First-principles data

Within r2SCAN+rVV10, Y3As2Te (space group #164) is found to have an electrons per atom (filled shells, Y 4d) of 2.0, an electrons per atom (filled shells, As 4s) of 1.5, a band centre from the Fermi level (filled shells, As 4s) of -11.26 eV, an electrons per atom (filled shells, As 4p) of 4.0, a band centre from the Fermi level (filled shells, As 4p) of -3.19 eV and an electrons per atom (filled shells, Te 5s) of 1.6.
Within r2SCAN+rVV10, Am4O3Br4 (space group #25) is found to have an electrons per atom (filled shells, Am 6d) of 1.2, a band centre from the Fermi level (filled shells, Am 6d) of -4.54 eV, an electrons per atom (filled shells, Am 5f) of 6.5, a band centre from the Fermi level (filled shells, Am 5f) of -0.67 eV, an electrons per atom (filled shells, O 2p) of 4.7 and a band centre from the Fermi level (filled shells, O 2p) of -4.40 eV.
Within r²SCAN, Y7SiS5 (space group #63) is found to have an electrons per atom (filled shells, Y 4d) of 2.1, an electrons per atom (filled shells, Si 3p) of 3.2, a band centre from the Fermi level (filled shells, Si 3p) of -2.21 eV, an electrons per atom (filled shells, S 3p) of 4.6 and a band centre from the Fermi level (filled shells, S 3p) of -5.35 eV.
Within r²SCAN, La2IrPt3Si4 (space group #115) is found to have an electrons per atom (filled shells, Pt 5d) of 8.9, a band centre from the Fermi level (filled shells, Pt 5d) of -4.52 eV, an electrons per atom (filled shells, Si 3p) of 2.8 and a band centre from the Fermi level (filled shells, Si 3p) of -4.11 eV.
Within r2SCAN+rVV10, C6H18HgMnN4Sb2Se5 (space group #2) is found to have an electrons per atom (filled shells, N 2p) of 3.9, a band centre from the valence band top (filled shells, N 2p) of -6.35 eV, an electrons per atom (filled shells, H 1s) of 0.6, a band centre from the valence band top (filled shells, H 1s) of -6.70 eV, an electrons per atom (filled shells, Hg 5d) of 10 and a band centre from the valence band top (filled shells, Hg 5d) of -6.58 eV.
Within r²SCAN, InGa4 (space group #69) is found to have an electrons per atom (filled shells, Ga 4p) of 1.8 and a band centre from the Fermi level (filled shells, Ga 4p) of -4.19 eV.
Within r2SCAN+rVV10, C44H30N4 (space group P-1) is found to have an electrons per atom (filled shells, C 2p) of 2.8, a band centre from the valence band top (filled shells, C 2p) of -5.19 eV, an electrons per atom (filled shells, H 1s) of 0.7, a band centre from the valence band top (filled shells, H 1s) of -6.62 eV, an electrons per atom (filled shells, N 2p) of 3.6 and a band centre from the valence band top (filled shells, N 2p) of -4.98 eV.
Within r²SCAN, EuNiGe (space group P21/c) is found to have an electrons per atom (filled shells, Eu 5d) of 1.7, a band centre from the Fermi level (filled shells, Eu 5d) of -2.98 eV, an electrons per atom (filled shells, Eu 4f) of 6.8, a band centre from the Fermi level (filled shells, Eu 4f) of -0.33 eV, an electrons per atom (filled shells, Ni 3d) of 8.9 and a band centre from the Fermi level (filled shells, Ni 3d) of -2.04 eV.
Within r²SCAN, Sc2Pt (space group Pnma) is found to have an electrons per atom (filled shells, Sc 3d) of 1.8, a band centre from the Fermi level (filled shells, Sc 3d) of -1.87 eV, an electrons per atom (filled shells, Pt 5d) of 9.0 and a band centre from the Fermi level (filled shells, Pt 5d) of -3.80 eV.
In2GaBi (space group P21/m) was studied in r2SCAN+rVV10, where its electrons per atom (filled shells, In 5s) equals 1.3, its band centre from the Fermi level (filled shells, In 5s) equals -4.62 eV, its electrons per atom (filled shells, In 5p) equals 1.6, its band centre from the Fermi level (filled shells, In 5p) equals -3.72 eV, its electrons per atom (filled shells, Ga 4s) equals 1.3 and its band centre from the Fermi level (filled shells, Ga 4s) equals -5.54 eV.
Ca2CuP2 (space group #12) was studied in r²SCAN, where its electrons per atom (filled shells, Cu 3d) equals 9.8, its band centre from the Fermi level (filled shells, Cu 3d) equals -4.05 eV, its electrons per atom (filled shells, P 3p) equals 4.6 and its band centre from the Fermi level (filled shells, P 3p) equals -3.36 eV.
Within r²SCAN, Sc6Ag5In (space group #65) is found to have an electrons per atom (filled shells, In 5p) of 3.1 and a band centre from the Fermi level (filled shells, In 5p) of -2.22 eV.
Within r²SCAN, InGeTaO6 (space group #163) is found to have an electrons per atom (filled shells, Ge 4p) of 0.9, a band centre from the valence band top (filled shells, Ge 4p) of -4.35 eV, an electrons per atom (filled shells, Ta 5d) of 2.2, a band centre from the valence band top (filled shells, Ta 5d) of -3.52 eV, an electrons per atom (filled shells, O 2p) of 4.9 and a band centre from the valence band top (filled shells, O 2p) of -2.25 eV.
Within r2SCAN+rVV10, Ni2HfSe3 (space group P21/m) is found to have an electrons per atom (filled shells, Ni 3d) of 8.8, a band centre from the Fermi level (filled shells, Ni 3d) of -2.06 eV, an electrons per atom (filled shells, Hf 5d) of 3.0, an electrons per atom (filled shells, Se 4p) of 4.5 and a band centre from the Fermi level (filled shells, Se 4p) of -3.67 eV.
Na3CrNp2S6 (space group #12) was studied in r²SCAN, where its electrons per atom (filled shells, Cr 3d) equals 4.6, its band centre from the valence band top (filled shells, Cr 3d) equals -3.01 eV, its electrons per atom (filled shells, Np 6d) equals 2.0, its electrons per atom (filled shells, Np 5f) equals 4.2, its band centre from the valence band top (filled shells, Np 5f) equals -0.70 eV and its electrons per atom (filled shells, S 3p) equals 4.8.
Within r2SCAN+rVV10, Rb3Ce2PuS6 (space group C2/m) is found to have an electrons per atom (filled shells, Pu 5f) of 5.3, a band centre from the valence band top (filled shells, Pu 5f) of -1.16 eV, an electrons per atom (filled shells, S 3p) of 4.8 and a band centre from the valence band top (filled shells, S 3p) of -3.11 eV.
Within r2SCAN+rVV10, Rb4NaCe3Se8 (space group R-3m) is found to have an electrons per atom (filled shells, Rb 4p) of 6.0, a band centre from the Fermi level (filled shells, Rb 4p) of -11.04 eV, an electrons per atom (filled shells, Ce 5d) of 2.0, an electrons per atom (filled shells, Ce 4f) of 1.0, a band centre from the Fermi level (filled shells, Ce 4f) of -0.97 eV and an electrons per atom (filled shells, Se 4p) of 4.8.
CoSbSe (space group #198) was studied in r²SCAN, where its electrons per atom (filled shells, Co 3d) equals 7.9, its band centre from the valence band top (filled shells, Co 3d) equals -1.24 eV, its electrons per atom (filled shells, Sb 5s) equals 1.7, its band centre from the valence band top (filled shells, Sb 5s) equals -8.93 eV, its electrons per atom (filled shells, Sb 5p) equals 3.1 and its band centre from the valence band top (filled shells, Sb 5p) equals -3.06 eV.
Within r2SCAN+U, Na4Cu(P3O9)2·4H2O (space group #2) is found to have an electrons per atom (filled shells, Cu 3d) of 9.1, a band centre from the valence band top (filled shells, Cu 3d) of -2.68 eV, an electrons per atom (filled shells, H 1s) of 0.4, a band centre from the valence band top (filled shells, H 1s) of -6.68 eV, an electrons per atom (filled shells, P 3p) of 1.2 and a band centre from the valence band top (filled shells, P 3p) of -5.64 eV.
Within r²SCAN, ZnIrTeO6 (space group #163) is found to have an electrons per atom (filled shells, Zn 3d) of 9.9, a band centre from the valence band top (filled shells, Zn 3d) of -5.57 eV, an electrons per atom (filled shells, Ir 5d) of 6.7, a band centre from the valence band top (filled shells, Ir 5d) of -3.42 eV, an electrons per atom (filled shells, Te 5s) of 0.8 and a band centre from the valence band top (filled shells, Te 5s) of -10.55 eV.
Within r²SCAN, CaHfAs2 (space group R-3m) is found to have an electrons per atom (filled shells, Hf 5d) of 2.7, an electrons per atom (filled shells, As 4s) of 1.6, a band centre from the Fermi level (filled shells, As 4s) of -10.71 eV, an electrons per atom (filled shells, As 4p) of 4.3 and a band centre from the Fermi level (filled shells, As 4p) of -2.62 eV.
Within r²SCAN, PtSi4P4 (space group #1) is found to have an electrons per atom (filled shells, Pt 5d) of 8.8, a band centre from the valence band top (filled shells, Pt 5d) of -4.83 eV, an electrons per atom (filled shells, Si 3p) of 2.5, an electrons per atom (filled shells, P 3p) of 3.6 and a band centre from the valence band top (filled shells, P 3p) of -5.06 eV.
Within r2SCAN+rVV10, BaInBi3 (space group #31) is found to have an electrons per atom (filled shells, Ba 5p) of 6.0, a band centre from the Fermi level (filled shells, Ba 5p) of -14.46 eV, an electrons per atom (filled shells, In 5s) of 1.3, a band centre from the Fermi level (filled shells, In 5s) of -5.51 eV, an electrons per atom (filled shells, In 5p) of 2.0 and an electrons per atom (filled shells, Bi 6s) of 1.8.
Within r²SCAN, Mg2CuZn (space group #63) is found to have an electrons per atom (filled shells, Cu 3d) of 9.8, a band centre from the Fermi level (filled shells, Cu 3d) of -3.14 eV, an electrons per atom (filled shells, Zn 3d) of 10 and a band centre from the Fermi level (filled shells, Zn 3d) of -7.74 eV.
Within r2SCAN+rVV10, α-As2Te3 (space group #12) is found to have an electrons per atom (filled shells, Te 5p) of 4.1 and a band centre from the valence band top (filled shells, Te 5p) of -2.65 eV.
Within r²SCAN, YNiIr2Si2 (space group #74) is found to have an electrons per atom (filled shells, Y 4d) of 2.1, a band centre from the Fermi level (filled shells, Y 4d) of -3.33 eV, an electrons per atom (filled shells, Ni 3d) of 8.9, a band centre from the Fermi level (filled shells, Ni 3d) of -2.68 eV, an electrons per atom (filled shells, Ir 5d) of 8.1 and a band centre from the Fermi level (filled shells, Ir 5d) of -3.73 eV.
NaPu2F8 (space group P-1) was studied in r2SCAN+U, where its electrons per atom (filled shells, Pu 6d) equals 1.0, its band centre from the Fermi level (filled shells, Pu 6d) equals -6.10 eV, its electrons per atom (filled shells, Pu 5f) equals 4.8, its band centre from the Fermi level (filled shells, Pu 5f) equals -2.21 eV, its electrons per atom (filled shells, F 2p) equals 5.5 and its band centre from the Fermi level (filled shells, F 2p) equals -5.10 eV.
C16H19OP (space group #4) was studied in r2SCAN+rVV10, where its electrons per atom (filled shells, C 2p) equals 3.0, its band centre from the valence band top (filled shells, C 2p) equals -3.78 eV, its electrons per atom (filled shells, H 1s) equals 0.7, its band centre from the valence band top (filled shells, H 1s) equals -4.82 eV, its electrons per atom (filled shells, P 3p) equals 1.9 and its band centre from the valence band top (filled shells, P 3p) equals -4.39 eV.
C19H12Cl2N2O4 (space group #2) was studied in r2SCAN+rVV10, where its electrons per atom (filled shells, C 2p) equals 2.7, its band centre from the valence band top (filled shells, C 2p) equals -5.18 eV, its electrons per atom (filled shells, H 1s) equals 0.7, its band centre from the valence band top (filled shells, H 1s) equals -6.25 eV, its electrons per atom (filled shells, O 2p) equals 4.4 and its band centre from the valence band top (filled shells, O 2p) equals -4.50 eV.
Within r²SCAN, HfGa (space group #57) is found to have an electrons per atom (filled shells, Hf 5d) of 3.0, a band centre from the Fermi level (filled shells, Hf 5d) of -2.05 eV, an electrons per atom (filled shells, Ga 4s) of 1.0, a band centre from the Fermi level (filled shells, Ga 4s) of -6.74 eV, an electrons per atom (filled shells, Ga 4p) of 2.3 and a band centre from the Fermi level (filled shells, Ga 4p) of -2.88 eV.
Within r²SCAN, Pt3Ga2 (space group #194) is found to have an electrons per atom (filled shells, Pt 5d) of 9.0, a band centre from the Fermi level (filled shells, Pt 5d) of -3.47 eV, an electrons per atom (filled shells, Ga 4s) of 1.2, a band centre from the Fermi level (filled shells, Ga 4s) of -6.66 eV, an electrons per atom (filled shells, Ga 4p) of 2.0 and a band centre from the Fermi level (filled shells, Ga 4p) of -4.25 eV.
Ba4InGe3 (space group #25) was studied in r²SCAN, where its electrons per atom (filled shells, Ge 4s) equals 1.6, its band centre from the Fermi level (filled shells, Ge 4s) equals -7.89 eV, its electrons per atom (filled shells, Ge 4p) equals 3.6 and its band centre from the Fermi level (filled shells, Ge 4p) equals -1.74 eV.